Computed values

Hf6RuRh5 (space group Cmmm) was studied in r2SCAN, where its mean Bader basin volume (Hf) equals 13.2 Å³, its mean Bader basin volume (Ru) equals 21.3 Å³ and its mean Bader basin volume (Rh) equals 21.0 Å³.
Within r2SCAN, SrBi2HfO6 (space group R3) is found to have a mean Bader basin volume (Bi) of 19.8 Å³, a mean Bader basin volume (Sr) of 16.7 Å³, a mean Bader basin volume (Hf) of 10.7 Å³ and a mean Bader basin volume (O) of 15.1 Å³.
Within r2SCAN+rVV10, Fe3At8 (space group C2/m) is found to have a mean Bader basin volume (Fe) of 14.8 Å³ and a mean Bader basin volume (At) of 48.5 Å³.
Within r2SCAN, Sc4Ni2Ir (space group R-3m) is found to have a mean Bader basin volume (Sc) of 11.9 Å³, a mean Bader basin volume (Ni) of 25.4 Å³ and a mean Bader basin volume (Ir) of 26.1 Å³.
Within r2SCAN+U, MgMn4Si8O22 (space group P1) is found to have a mean Bader basin volume (Mg) of 5.0 Å³, a mean Bader basin volume (Mn) of 9.8 Å³, a mean Bader basin volume (Si) of 2.8 Å³ and a mean Bader basin volume (O) of 16.0 Å³.
Within r2SCAN, Ti3Cu (space group P4/mmm) is found to have a mean Bader basin volume (Ti) of 14.9 Å³ and a mean Bader basin volume (Cu) of 18.0 Å³.
Within r2SCAN+rVV10, RaAu2F12 (space group P-4m2) is found to have a mean Bader basin volume (Ra) of 27.9 Å³, a mean Bader basin volume (Au) of 11.4 Å³ and a mean Bader basin volume (F) of 15.1 Å³.
Within r2SCAN+rVV10, AuGa4S7 (space group Pmn2_1) is found to have a mean Bader basin volume (Au) of 29.8 Å³, a mean Bader basin volume (Ga) of 12.5 Å³ and a mean Bader basin volume (S) of 28.2 Å³.
LaTiSb3 (space group Pbcm) was studied in r2SCAN+rVV10, where its mean Bader basin volume (La) equals 23.3 Å³, its mean Bader basin volume (Ti) equals 11.7 Å³ and its mean Bader basin volume (Sb) equals 32.6 Å³.
Within r2SCAN+rVV10, (NO2)SbF6 (space group Cmmm) is found to have a mean Bader basin volume (Sb) of 8.1 Å³, a mean Bader basin volume (N) of 6.1 Å³, a mean Bader basin volume (O) of 12.8 Å³ and a mean Bader basin volume (F) of 14.9 Å³.
Within r2SCAN+rVV10, Rb2NbCl5F (space group I4mm) is found to have a mean Bader basin volume (Rb) of 27.5 Å³, a mean Bader basin volume (Nb) of 11.6 Å³, a mean Bader basin volume (Cl) of 30.8 Å³ and a mean Bader basin volume (F) of 18.8 Å³.
HfNb5Mo4 (space group P4/mmm) was studied in r2SCAN, where its mean Bader basin volume (Hf) equals 17.6 Å³, its mean Bader basin volume (Nb) equals 16.3 Å³ and its mean Bader basin volume (Mo) equals 18.5 Å³.